Computed values

With PBEsol on r²SCAN geometries, we obtain for the model's only Al atom bonded to four W and three O in the amorphous Al2O3 in a stack of amorphous Al2O3 between W(110) electrodes (remark: atoms' shifts narrowly missed their lab check; one small model of the interface; the stack has a lower, rebuilt form; the shift's zero is unsure by a few tenths of an eV; the frozen core made Al's shifts 12% off in test molecules) an initial-state Al 2p binding-energy shift (relative to the mean line 3 to 5.5 Å from the metal in the amorphous Al2O3) of -0.67 eV.
Calculations on the model's only Al atom bonded to three O and one As in the amorphous Al2O3 in a stack of Al2O3/In0.5Ga0.5As(110) with PBEsol on HSE06 geometries (remark: atoms' shifts narrowly missed their lab check; one small model of the interface; the alloy is an ordered stand-in; the frozen core made Al's shifts 12% off in test molecules) yield an initial-state Al 2p binding-energy shift (relative to the mean line inside the amorphous Al2O3) of -0.65 eV.
With PBEsol on HSE06 geometries, we obtain for the model's only Al atom bonded to six O in the amorphous Al2O3 in a stack of Al2O3/As-terminated GaAs(001) (remark: atoms' shifts narrowly missed their lab check; one small model of the interface; the frozen core made Al's shifts 12% off in test molecules) an initial-state Al 2p binding-energy shift (relative to the mean line inside the amorphous Al2O3) of -0.04 eV.
With PBEsol on HSE06 geometries, we obtain for the model's only Al atom bonded to three N in the Al0.25Ga0.75N in a stack of SiO2 on the polar faces of Al0.25Ga0.75N (remark: atoms' shifts narrowly missed their lab check; one small model of the interface; the frozen core made Al's shifts 12% off in test molecules) an initial-state Al 2p binding-energy shift (relative to the mean line inside the Al0.25Ga0.75N) of 0.49 eV.